First-principles data

Formula, Functional, log10 of the high-pressure-limit rate constant (cm³ molecule⁻¹ s⁻¹) at 100 °C, log10 of the high-pressure-limit rate constant (cm³ molecule⁻¹ s⁻¹) at 200 °C, log10 of the high-pressure-limit rate constant (cm³ molecule⁻¹ s⁻¹) at 300 °C, log10 of the high-pressure-limit rate constant (cm³ molecule⁻¹ s⁻¹) at 400 °C
"Zn(CH3)2 + NH2 → Zn(CH2)(CH3) + NH3 (abstraction, gas phase)", transition-state theory with Eckart tunneling on r2SCAN-D4//ωB97X-D3(BJ), -13.7, -13.5, -13.3, -13.1